Calculated properties

Within r2SCAN meta-GGA, ideal beta-cristobalite SiO2 is found to have a largest principal effective mass of holes of 1.79 m_e, a separation ΔE between the top valence band and the next lower band at the hole band edge of 1.01 eV, a minimum energy separation to the next conduction band for states near the CBM of 3.54 eV, a smallest energy separation to the next band among states near the valence band maximum of 0.00 eV, a splitting between the spin-up and spin-down conduction band minima of 0.00 eV and an energy separation between the VBM and the opposite-spin valence band edge of 0.00 eV.

Within r2SCAN meta-GGA, Ca2Pt2In (C2/c) is found to have a magnetic moment of 0.0 μ_B/atom.

Within r2SCAN meta-GGA, ordered GeI0.5Cl1.5 (Cm) is found to have a volume per atom of 36 A^3/atom.

Within r2SCAN meta-GGA, CaNiGa2 (Cmcm) is found to have a solar absorptance αs (flat surface) of 33 %, a plasmonic quality factor −ε1/ε2 at 633 nm of 0.71, a R at 633 nm of 66 %, a T_vis (daylight, 10 nm thick film) of 30 %, an absolute reflectance anisotropy between polarizations at 633 nm of 14 points and a mean interband contribution to Im ε between 800 and 2500 nm of 36.1.

YZnPO (R-3m) was studied in DD-r2SCANH with spin-orbit coupling, where its calculated VBM–CBM gap equals 2.2 eV.

Ba3ReN4F (I4/mcm) was studied in r2SCAN with independent particles and HSE06's gap, at 589 nm, where its birefringence Δn at 589 nm for a photon energy below the direct gap equals 0.116 and its n at 589 nm (for ħω < direct Eg) equals 2.43.

Li4Ti11B6O12 (P31m) was studied in r2SCAN meta-GGA, where its heat of formation equals -2.3 eV/atom.

Within r2SCAN meta-GGA, Ra2ScAsO6 (Fm-3m) (remark: without LO-TO splitting) is found to have a highest-frequency Γ mode without LO–TO splitting of 659 1/cm.

Within HSE06 hybrid DFT, Lu2O2Te (P-3m1) is found to have a calculated min. direct gap of 1.19 eV.

Cu2SiSe3 (Imm2) was studied in r2SCAN meta-GGA, where its theoretical density equals 5.24 g/cc, its ΔE vs. competing phases equals 25 meV atom⁻¹, its cohesion energy equals 3.69 eV/atom and its D(EF) equals 0.05 per eV per atom. As measured, Cu2SiSe3 (β, monoclinic, Cc) has a density of 5.237 g/cm³ (X-ray density).

Within a learned potential, harmonic, on a structure that the potential relaxed and DFT didn't, BaSrZnPb (F-43m) (element: Sr) is found to have a minimum optical mode frequency at Γ from a machine-learning force field (MLFF, imaginary modes negative) of 65 1/cm, a ML-potential frequency of the top Gamma-point phonon excluding the LO shift of 103 1/cm, a minimum phonon frequency over cell-doubling q-points with a machine-learned interatomic potential (negative values denote imaginary frequencies) of 31 1/cm, a MLIP minimum phonon frequency ω_min (negative if imaginary, otherwise 0) of 0 1/cm, an upper limit of the phonon spectrum predicted by an ML potential of 114 1/cm and a ⟨ωph⟩ (ML potential) of 75 1/cm.

Within r2SCAN meta-GGA, RhIrAl2 (Fm-3m) is found to have a calculated VBM–CBM gap of 0.0 eV.

Within HSE06 hybrid DFT, KNaSiF6 (R3) is found to have a calculated min. direct gap of 9.53 eV.

Within HSE06 hybrid DFT, RbAg2PS4 (I-42m) is found to have a calculated VBM–CBM gap of 2.3 eV.

Within vdW-DF-cx, CaGe3HCl5 (P3m1) is found to have a heat of formation of -1.1 eV/atom.

Rb2KTaOS3 (Cm) (wavelength: 1064) was studied in crystal optics for second-harmonic generation (r2SCAN's bands, shifted to HSE06's gap), where its Δn at 1064 nm equals 0.135 and its min. phase-matched λ2ω equals 323 nm.